| Compound | Space group | Case | Method | Result |
|---|---|---|---|---|
| Na3N | Pm-3m | - | TM | theoretical band gap 0.00 eV |
| Ni₂CuSn | P4/mmm | at the lattice parameters of Pd₂CuSn | DFT-r2SCAN | net moment 0.00 μB per atom |
| Au₇In₂Ga₂ | C2/m | P = 5 GPa | DFT-HSE06 | density of states within about 0.4 eV of the Fermi level 0.235 states/eV per atom |
| CrNi2Ga | P4/mmm | - | DFT (LDA) | lowest optical phonon at the zone centre (negative if imaginary) 162.5 cm⁻¹ |